DFT results

- hydroxylated hexagonal La2O3(0001) (10.0 OH/nm²), O atom (bonded to C, and to La of the surface; accepting an H bond from O) of intact adsorbed acetylacetone (enol), surface coverage 0.83 nm⁻²: HSE06 ΔSCF on r²SCAN+rVV10 geometries (remark: its lab check passed, but had no case like this; one of several forms of this termination; the surface is metastable, as it has a lower form; at best metastable, as a reacted form is lower; a bond of the surface opens; a little less sure, as it converged slowly) core-level O 1s binding energy (from the vacuum level of the adsorbate-free surface, calibrated to one measured line) 534.35 eV
- Pb-doped Si3Ge (P-4m2, 6.25% of Ge sites substituted, 7.5×10²⁰ cm⁻³), chemically ordered alloy, periodic neutral impurities, r2SCAN lattice of the undoped host, spin-orbit coupling neglected: LAK on r²SCAN geometries (remark: not checked against measurements) energy of the conduction valley at 0.33 of the way from Γ to Z relative to the band edge (undoped host) 0.156 eV, change on doping in the energy of the conduction valley at 0.33 of the way from Γ to Z relative to the band edge 0.046 eV
- AlP (F-43m) with Si replacing 1.56% of the Al atoms (3.8×10²⁰ cm⁻³), without spin-orbit coupling, periodic arrangement of neutral dopant atoms, undoped bulk r2SCAN cell dimensions: r2SCAN (remark: not checked against measurements) Fermi level above the conduction band edge (undoped host with as many electrons in jellium) 0.234 eV
- reaction Al(C2H5)(EtCp)* → Al(C2H5)* + (EtCp)* on Al-terminated NiAl(100): rev-vdW-DF2 (remark: this method missed its lab check; an adsorbate's ring lies on the surface, and has nearly left its metal; no saddle, as the path falls straight to the products) energy of the proposed path's top above the adsorbed reactant 0.10 eV